First-principles data

compound & symmetry & method & electron effective mass for density of states calculations [m0] & N_c at 300 K [cm⁻³] & energy separation to the next conduction band of the same spin [eV] & hole DOS effective mass [m0] & valence band effective density of states N_v at 300 K [cm⁻³] & energy separation to the next valence band of the same spin [eV] \\
\hline
zinc plutonium fluoride (ZnPuF5) & #15 & r²SCAN & 37 & 5.6e+21 & 0.32 & 48 & 8.3e+21 & 0.08 \\